Computed values

compound & case & functional & remark & result \\
\hline
SiH3Cl* dissociation into SiH2Cl* and H* on the Si-terminated (112) surface of tetragonal MoSi2 with 19.4 preadsorbed Mo atoms per nm² & periodic surface cell of 1.24 square nanometres & harmonic transition-state theory on r2SCAN+rVV10//rev-vdW-DF2 & the same calculation in rev-vdW-DF2 missed its lab check on clean surfaces' barriers; the path may rise further; only an estimate, as no saddle converged & log10 of the reactive sticking coefficient at 300 °C 0.0 \\
Co(CH2CHCH2)(CO)3* → Co(CH2CHCH)(CO)3* + H* on Cl-precovered, Si-terminated CoSi2(111) (8.1 Cl/nm²) & periodic surface cell of 1.49 square nanometres & harmonic transition-state theory on optB88-vdW//rev-vdW-DF2 & the same calculation in rev-vdW-DF2 missed its lab check on clean surfaces' barriers; the barrier may be too high, as the path starts above the reactants' lowest state; the layer rearranges into a higher form than its reference, and a lower one may exist; may be too fast, as any rise to the separated fragments isn't counted & log10(reaction probability per collision from the gas) at 300 °C, site blocking by the layer ignored -16.5 \\